Simulation summary

We ran rev-vdW-DF2 on Al(CH3)2Cl* → Al(CH3)Cl* + CH3* on Al-terminated θ-CuAl2(001) with 6.8 preadsorbed I atoms per nm² (cell cross-section 1.46 nm^2) (remark: this method missed its lab check on clean surfaces' barriers; the saddle has no imaginary mode on a rigid slab; the surface itself rearranges; the layer rearranges into a higher form than its reference, and a lower one may exist; it binds differently on the clean surface) and found that its transition-state energy relative to that on the clean surface, both referenced to the gas phase is 1.77 eV. We ran HSE06-D3(BJ)//r²SCAN+rVV10 with a CCSD(T) cluster correction on the etch step (*O)3SiF + CH3F(g) → (*O)2SiF2 + *OCH3 (CH3F breaking the Si-O back bond) on a-SiO2 (4.1 F/nm²) (fourfold-coordinated Si, initially 1.56 Å from F and 1.61/1.62/1.64 Å from its O neighbors, 1.61 Å bond dissociates, 1.45 nm² simulation cell) (remark: not checked against measurements; one patch of a glass that a learned potential made; one site of one small amorphous model; the surface is metastable, as it has a lower form) and found that its ΔE_ads prior to reaction (< 0 when bound) is -0.31 eV. When the removal of one surface atom as GaCl3(g) on Cl-covered In0.5Ga0.5As(110) at a coverage of 11.0 Cl atoms/nm², starting from the clean surface (1.46 nm^2 surface supercell) is calculated with r²SCAN+rVV10 (remark: not checked against measurements; a rebuilt layer, which a real surface needn't reach; an upper bound; the alloy is an ordered stand-in), the removal energy at the easiest site found, with any ligands taken from the surface is 1.42 eV. We ran HSE06 on three-coordinated Si defect (2 × Si, 1 × O neighbors) near the interface of Si(001) with HfO2 (0.4 Å into the Si from interface 1, the upper (001) face of Si against HfO2, total charge 0, reaction: Si• + HCl → Si-Cl + H) (remark: one path at one site in one model; the released atom ends up bonded, not free; an end point may not be fully relaxed; more than one step, with one saddle converged; the path dips below its start; not checked against measurements) and found that its Ea,fwd is 0.13 eV. When a W dopant on a Zn site in zincblende zinc sulfide (F-43m, #216) is calculated with DD-RSH-CAM (remark: spin-orbit coupling matters here, and is left out; less sure for a partly filled d or f shell), the (2+/+) CTL above the VBM is 1.85 eV, the (2+/+) CTL below the CBM is 2.25 eV, the (+/0) CTL above the VBM is 2.81 eV, the donor ionization energy (+/0) is 1.29 eV, the acceptor ionization energy (0/-) is 3.68 eV and the (0/-) CTL below the CBM is 0.42 eV. We ran r²SCAN on r²SCAN+rVV10 geometries on a free-standing (111) film of 6 cation layers cut from polar orthorhombic (Pca21) Hf0.5Zr0.5O2 (polar axis c, Hf and Zr in alternate planes, with 1 × (OH⁻ added on the positive face and H⁺ added on the negative face), doped with 1 Ti for Hf per 45 Å² cell, dopants in the middle layers) (remark: not checked against measurements) and found that its energy to dissolve rutile TiO2 in the host and precipitate monoclinic HfO2 is 0.394 eV per Ti. When a recoiling Si atom in disilicon dinitride oxide (sinoite-type, c < b < a setting, N_3O_1 site, 200-atom supercell, 0 K, PKA direction ~3° from [010], 31° from a nearest-neighbour bond direction, impact parameter 0.9 Å to the N atom 1.5 Å ahead) is calculated with r²SCAN molecular dynamics, the max. PKA displacement (E_PKA = 11.9 eV) is 1.05 Å, the max. PKA displacement (E_PKA = 17.2 eV) is 1.64 Å, the max. PKA displacement (E_PKA = 20.6 eV) is 1.91 Å, the max. PKA displacement (E_PKA = 24.8 eV) is 2.22 Å, the max. PKA displacement (E_PKA = 29.7 eV) is 2.73 Å and the max. PKA displacement (E_PKA = 35.7 eV) is 3.45 Å. We ran PBEsol ΔSCF on r²SCAN geometries on a F dopant on an O site complexed with a F dopant on an O site in cubic yttrium oxide (Ia-3, #206) (charge 0, atom: F with 4 Y at 2.28 to 2.56 Å, 1 F at 2.48 Å and 3 O at 2.77 to 2.88 Å, part of the defect) (remark: such values missed their lab check, which had only other elements) and found that its F 1s BE shift referenced to the fluorine-on-oxygen defect with charge +1 is -0.49 eV. We ran optB88-vdW on rev-vdW-DF2 geometries on an ordered monolayer of the alcohol C10H5F17O (R-OH → RO* + ½ H2, R = 1H,1H,2H,2H-perfluorodecyl) on clean Rh(111) (3.22 molecules per square nanometre, with 2 in the computational cell) (remark: not checked against measurements) and found that its grafting energy per molecule from the vapour onto the ungrafted surface (favourable when negative) is -1.45 eV. We ran HSE06 on r²SCAN geometries on an O atom (bonded to 4 In; 2.88 Å from the defect) at interstitial H (charge -1; as H on metal; nearest metals Zn at 1.9 Å, In at 2.0 Å, Zn at 2.1 Å, Zn at 2.8 Å and In at 3.3 Å) in amorphous In-Zn oxide (In:Zn = 2:1) (remark: such values missed their lab check; a learned potential made the glass; usually not the lowest form at this charge) and found that its NQCC C_Q for ¹⁷O is 2.72 MHz. When an O atom (in H2O; bonded to 2 H, and to Ga of the surface; donating an H bond to O) of reacted H2O2 (split into H2O (on Ga) and O (on As and Ga)) on pristine GaAs (110) facet (areal coverage of 0.74 per square nanometer) is calculated with HSE06 ΔSCF on r²SCAN+rVV10 geometries (remark: not checked against measurements; other products may be lower), the BE(O 1s) − BE(O 1s of O bonded to H and O in gaseous H2O2) is -2.43 eV. When a N dopant on an O site in rhombohedral lanthanum aluminate (R-3c, #167) is calculated with HSE06 (remark: r2SCAN misplaces the host's 4f levels; the host's gap may be too narrow; not checked against measurements), the (3+/0) CTL above the VBM is 1.38 eV, the (3+/0) CTL below the CBM is 4.10 eV, the acceptor ionization energy (0/-) is 1.95 eV and the (0/-) CTL below the CBM is 3.53 eV. We ran RPBE//rev-vdW-DF2 on Cl transfer to the surface (SiH2Cl2* → SiH2Cl* + Cl*) on the Si-terminated (112) slab of tetragonal WSi2 with a preadsorbed W layer of 18.5 atoms nm⁻² (cell cross-section 1.24 nm^2) (remark: the surface itself rearranges; an adsorbed state may be short-lived; it may split as it lands; the layer is metastable; only an estimate, as no saddle converged; further bonds break past the saddle) and found that its forward activation barrier from the adsorbed reactant is 0.06 eV. We ran rev-vdW-DF2 on chd adsorbed on Mo(110) precovered with 5.3 I per nm² (1.12 nm² cell, chd: 1,3-cyclohexadiene) (remark: this method missed its lab check on clean surfaces; the layer rearranges into a higher form than its reference, and a lower one may exist) and found that its E_ads (negative if bound) is -0.44 eV and its shift in adsorption energy vs. the clean surface (positive if weaker) is 2.23 eV. We ran rev-vdW-DF2 on HfNBr3 adsorbed on Hf/N-terminated HfN(100) and found that its nearest surface N distance from adsorbate Hf is 2.15 Å, its shortest adsorbate-surface Hf-Hf bond length is 3.00 Å, its nearest surface Hf distance from adsorbate Br is 2.75 Å, its nearest surface Hf distance from adsorbate N is 1.97 Å, its longest intra-adsorbate Hf-Br bond length is 2.88 Å and its Hf–N bond distance in the adsorbate is 1.89 Å. When an O atom (bonded to 4 In; 3.54 Å from the defect) at interstitial H (charge +1; as a hydroxyl; nearest metals In at 2.4 Å, In at 2.4 Å, In at 2.7 Å, Ga at 2.7 Å and Ga at 2.9 Å) in amorphous In-Ga-O with In:Ga = 2:1 is calculated with r²SCAN (remark: not checked against measurements; a learned potential made the glass; without the cell's charged background, about 0.2 eV higher per unit of positive charge; with the core hole its sign may differ), the initial-state O 1s core-level binding energy shift relative to the O average in the defect-free film is 0.28 eV and the initial-state chemical shift of the O 1s XPS binding energy from the same atom's defect-free value is 0.07 eV. When the formation of [Fe(C4H2O4)(H2O)4]⁺ from [Fe(H2O)6]³⁺ and C4H2O4²⁻ in aqueous solution with release of 2 H2O (ligand, in any protonation state: maleate) is calculated with ωB97M-V/SMD//B3LYP-D4 with no outer waters (remark: this method missed its lab check; the method's mean absolute error on like measurements is 9.3 log units), the log10 of the complex formation constant at 25 °C is 24.5 and the ΔrG⦵(25 °C) is -139.6 kJ mol⁻¹. We ran r²SCAN+rVV10//rev-vdW-DF2 on the reaction CH3CH(CH3)OH* → CH3CH(CH2)OH* + H* on Ru(0001) precovered with 2.0 CH2CHCHCH2 per nm² (1.02 nm² cell) (remark: the same calculation in rev-vdW-DF2 missed its lab check on clean surfaces' barriers; any barrier to entering the layer is left out) and found that its transition-state energy referenced to the vapour-phase reactant is -0.05 eV. When the intermediate in the aqueous oxidation of the Si-Si bond of SiH(OSiH3)(SiH3)-SiH3 (a cluster model of silicon's native oxide) by H2O2 with F⁻ (3 further explicit waters, etchant at 1 mol/L, its parts already together, multistep oxidation; at this point: adduct) is calculated with ωB97M-V/SMD//B3LYP-D4, the Si-Si WBO (bond to leaving group) is 0.94, the IAO charge on the central Si atom is 0.69 e and the IAO charge on the leaving Si is 0.33 e. We ran r²SCAN-D4//ωB97X-D3(BJ) on the gas-phase dissociative ionization e⁻ + SbCl3(PMe3) → SbCl3 + PMe3⁺ + 2 e⁻ (remark: not checked against measurements) and found that its 0 K thermochemical limit for the reaction is 8.27 eV. We ran LAK on r²SCAN geometries on GaN:Sb (P63mc, [Sb] = 2.7×10²¹ cm⁻³, 6.25% of N sites) (periodic neutral impurities, r2SCAN lattice of the undoped host, spin-orbit coupling neglected) (remark: not checked against measurements; the valence band edge is ill-defined) and found that its calculated band centre of the Sb p gap band above the VBM is 0.43 eV, its calculated minimum energy of the Sb p in-gap band above the VBM is -0.52 eV, its calculated top of the in-gap Sb p band, measured from the valence band maximum is 0.93 eV, its Sb p gap-state occupancy is 100 % and its antimony share of the antimony p level in the band gap is 38 %. We ran PBE0-D3(BJ) on r²SCAN+rVV10 geometries on the reaction Sn-O + CH3OH → Sn-OCH3 + H-O of one molecule with one Sn-O bond in amorphous SnO2 network (one bond chosen as representative, 2.13 Å long, coordination 6 O at the attacked Sn and 3 Sn at the leaving O, angles to the bond at that O 99° and 105°) (remark: a learned potential made the glass) and found that its calculated band gap at Γ of the host cell before the molecule is added is 3.08 eV. When an N atom (in C4H13N2Si; bonded to 2 H and Si) of the adsorbed product of the step N-SiH2(NEt2)* + NH2 → N-SiH(NH2)(NEt2)* + H (earlier: SiH2(NEt2)2 binds at N-H and loses NEt2 as HNEt2) on NH2- and NH-covered beta-phase Si3N4(0001) (6.0 and 6.0 per nm², respectively) (areal coverage of 0.67 per square nanometer) is calculated with r²SCAN ΔSCF on r²SCAN+rVV10 geometries (remark: not checked against measurements; the product may have lower forms), the core-level N 1s binding-energy shift relative to N bonded to 2 C and Si in gaseous SiH2(NEt2)2 is -0.84 eV, the initial-state part of the N 1s shift (relative to N bonded to 2 C and Si in gaseous SiH2(NEt2)2) is -0.59 eV and the final-state (screening) part of the N 1s shift (relative to N bonded to 2 C and Si in gaseous SiH2(NEt2)2) is -0.25 eV. We ran RPBE on r²SCAN geometries on an Y dopant on an Al site in cubic nickel monoaluminide (Pm-3m, #221) (chemical potentials bounded by the elemental phases or spontaneous vacancy formation, competing compounds not considered) (remark: not checked against measurements) and found that its heat of solution of bulk yttrium at the Ni-rich limit is 0.62 eV and its heat of solution of bulk yttrium at the Al-rich limit is 1.66 eV.